Ni₄Mo₅ (I4/mmm), -2% strain applied along the [110] axis by DFT-r2SCAN => electronic density of states near the Fermi level (within about 0.2 eV) 0.834 states/eV per atom, elastic strain energy 2.404 meV atom⁻¹, uniaxial tensile stress (negative in compression) -2.887 GPa
PbZr (Cmcm) by r²SCAN+SOC => electronic density of states near the Fermi level (within about 0.2 eV) 0.480 states/eV per atom, mean Fermi velocity ⟨vF⟩ 2.874 10⁵ m/s